Computed values

triclinic BiTcO$_{5}$ in P$\bar{1}$; r²SCAN+rVV10; net magnetization 0.00 μB per atom
monoclinic SnSi$_{23}$O$_{48}$ in C2/m; r²SCAN0; net magnetization 0.00 μB per atom
SrGa12O19 in P63mc; hybrid DFT (HSE06); net magnetization 0.00 μB per atom
Chevrel-phase YMo6S8 in R-3; DFT (r2SCAN); net magnetization 0.00 μB per atom
Ba2Sc6C3Te6 in P-31m; DFT (r2SCAN); net magnetization 0.00 μB per atom
rhombohedral Ba$_{2}$Cu in R3m; vdW-DF-cx; net magnetization 0.00 μB per atom
orthorhombic LuHf$_{2}$IrGeAs in Pmmn; DFT (r2SCAN); net magnetization 0.00 μB per atom
triclinic Cu$_{11}$Hg$_{6}$CdSn$_{5}$BTe$_{24}$ in P1; HSEsol; net magnetization 0.00 μB per atom
Hf3Sn5O16 in C2; r²SCAN+rVV10; net magnetization 0.00 μB per atom
ZnSe2O5 in Pbcn; DFT (r2SCAN); net magnetization 0.00 μB per atom
monoclinic Ni$_{3}$Co$_{5}$Te$_{16}$ in P2/m; DFT (r2SCAN) (remark: the magnetic order is undecided); net magnetization 0.06 μB per atom
ZnWO4 in P-43m; hybrid DFT (HSE06); net magnetization 0.00 μB per atom
trigonal MoTeSe in P31c; rev-vdW-DF2; net magnetization 0.00 μB per atom
triclinic Li$_{8}$ZnBe$_{7}$O$_{12}$ in P1; DFT (r2SCAN); net magnetization 0.00 μB per atom
rhombohedral AlCrO$_{3}$ in R32; DFT (r2SCAN); net magnetization 0.00 μB per atom
trigonal V$_{4}$Au$_{2}$C$_{2}$N in P$\bar{3}$m1; DFT (r2SCAN) (remark: the magnetic order is undecided); net magnetization 0.00 μB per atom
CeNb2C3 in C2/m; DFT (r2SCAN); net magnetization 0.00 μB per atom
hexagonal Ca$_{3}$LaN$_{3}$ in P6$_{3}$/mmc; DFT (r2SCAN); net magnetization 0.00 μB per atom
orthorhombic SrBeF$_{4}$ (strontium tetrafluoroberyllate) in Cmcm; DFT (r2SCAN); net magnetization 0.00 μB per atom
monoclinic CsGaPo$_{2}$ in C2/c; DFT (r2SCAN); net magnetization 0.00 μB per atom
La2ZnO2 in I4/mmm; DFT (r2SCAN); net magnetization 0.00 μB per atom
Ti3Se2S2 in C2/m; DFT (r2SCAN) (remark: the magnetic order is undecided); net magnetization 0.09 μB per atom
orthorhombic Ba$_{4}$ZnO$_{5}$ in Imm2; DFT (r2SCAN); net magnetization 0.00 μB per atom
orthorhombic AgHF$_{2}$ (silver hydrogen fluoride) in Amm2; DFT (r2SCAN); net magnetization 0.00 μB per atom
monoclinic PbBi$_{2}$O$_{4}$ in C2; vdW-DF-cx; net magnetization 0.00 μB per atom
rhombohedral Ag$_{21}$Hg$_{3}$Si$_{7}$BO$_{32}$ in R3; DFT (r2SCAN) (remark: the magnetic order is undecided); net magnetization 0.09 μB per atom
orthorhombic Cs$_{3}$Pd$_{6}$Se$_{8}$ in Amm2; DFT (r2SCAN); net magnetization 0.00 μB per atom
tetragonal MgZnTe$_{2}$ in P$\bar{4}$m2; r²SCAN+rVV10; net magnetization 0.00 μB per atom
rhombohedral Th$_{2}$GeAs in R$\bar{3}$m; DFT (r2SCAN); net magnetization 0.00 μB per atom
orthorhombic NdCuO$_{3}$ in Pbcm; DFT (r2SCAN) (remark: 4f moments left out); net magnetization 0.00 μB per atom
Ba4PtSe3 in Pm-3m; r²SCAN+rVV10; net magnetization 0.00 μB per atom
triclinic V$_{19}$S$_{36}$ in P1; DFT (r2SCAN); net magnetization 0.42 μB per atom